Calculated properties

crystal & symmetry & system & method & net magnetic moment of the simulation cell (spin only) [Bohr magnetons] & maximum site-projected spin moment [Bohr magnetons] \\
\hline
Ca2MgO3 & P-3m1 & Cu substituting for Mg, 1 in 4 & rVV10 & 1 & 0.557 \\